Calculated properties

## MnAl2 [P6/mmm]
RPA@PBEsol results
remark: not the ground state; doubtful: it includes the strain energy of another functional's geometry
formation energy from the elements: -0.03 eV atom⁻¹